1. non-crystalline GeSe₂, reaction Se-Se + CH3OH → Se-OCH3 + H-Se of one molecule with one Se-Se bond, single bond picked as typical, 2.35 Å, attacked Se with Se/Ge neighbour counts 1/1, leaving Se with Se/Ge counts 1/1, angle 97° to the bond: transition-state theory on r²SCAN+rVV10 (remark: not checked against measurements; a learned potential made the glass; no tunnelling or back reaction) log₁₀(k0/s⁻¹) at 25 °C, with the zero-point term absorbed into the prefactor k0 13.5, log10 of the rate constant in s⁻¹ from the pre-reaction complex at 400 °C -6.7, log₁₀(k0/s⁻¹) at 400 °C, with the zero-point term absorbed into the prefactor k0 12.2, log10 of the rate constant in s⁻¹ from the pre-reaction complex at 900 °C 1.0, log₁₀(k0/s⁻¹) at 900 °C, with the zero-point term absorbed into the prefactor k0 11.8
2. B- and P-doped silica glass with B:P:Si = 3:2:14 (simulated as Si₂₈B₆P₄O₇₅), reaction Si-O + HBr → Si-Br + H-O of one molecule with one Si-O bond, for one representative 1.63 Å Si–O bond, attacked Si coordinated by 4 O, leaving O by 2 Si, Si–O–Si angle 141°: transition-state theory on r²SCAN+rVV10 (remark: not checked against measurements; the glass is a bond-switching model; no tunnelling or back reaction) log₁₀(k0/s⁻¹) at 25 °C, with the zero-point term absorbed into the prefactor k0 11.7, log10 of the rate constant in s⁻¹ from the pre-reaction complex at 400 °C -1.7, reaction rate per bond at 400 °C in equilibrium with a gas reservoir at 1 bar (log10 of the value in s⁻¹) -8.9, log₁₀(k0/s⁻¹) at 400 °C, with the zero-point term absorbed into the prefactor k0 11.9, log10 of the rate constant in s⁻¹ from the pre-reaction complex at 900 °C 4.1, reaction rate per bond at 900 °C in equilibrium with a gas reservoir at 1 bar (log10 of the value in s⁻¹) -3.0